When a substitutional Ni impurity at the Zn site in Ga3Zn3Hf (space group R-3m) (doped with 16.7% nickel) is calculated with PBEsol, the density of states within about 0.4 eV of the Fermi level is 0.468 states/eV per atom. When a neutral S vacancy (site 4 of 8) in TaWV2S8 (space group P3m1) (36-atom cell) is calculated with optB88-vdW, the density of states within about 0.4 eV of the Fermi level is 0.442 states/eV per atom, the spin polarisation near the Fermi level is -13.69 %, the net spin moment of the cell is 4.812 μB and the largest spin moment on one atom is 0.846 μB. We ran LAK on FeV3Hf2 (space group R-3m) and found that its density of states within about 0.4 eV of the Fermi level is 1.014 states/eV per atom. We ran HSE06 on AlBa3Sb2O9 (space group P-3m1) and found that its density of states within about 0.4 eV of the Fermi level is 0.054 states/eV per atom.